The Ge_P defect in zinc-blende InP (charge -1, atom: P with 4 In at 2.54 to 2.58 Å, 4.2 Å from the defect) was studied in PBEsol ΔSCF on r2SCAN geometries (remark: such values missed their lab check, which had only other elements; one k-point can split like atoms by about 0.3 eV), where its change in phosphorus 2p binding energy from its perfect-crystal value equals -0.27 eV.